formula & space group & functional & E_form [eV per atom] \\
\hline
Mg3B2O2 & R-3m, rhombohedral & r2SCAN+rVV10 & -1.77 \\